Simulation summary

GLLB-SC gives RbTl3O2F4 in Pmc21 a calculated difference between the direct and fundamental band gaps (GLLB-SC) of 0.54 eV.
GLLB-SC gives CsAuI4O12 in No. 2 a calculated difference between the direct and fundamental band gaps (GLLB-SC) of 0.04 eV.
GLLB-SC predicts that Ba3AlSnF5 in R3m has a calculated difference between the direct and fundamental band gaps (GLLB-SC) of 0.67 eV.
GLLB-SC gives MgK2Cl4 in No. 139 a calculated difference between the direct and fundamental band gaps (GLLB-SC) of 0.22 eV.
GLLB-SC predicts that V2BiYO8 in No. 119 has a calculated difference between the direct and fundamental band gaps (GLLB-SC) of 0.26 eV.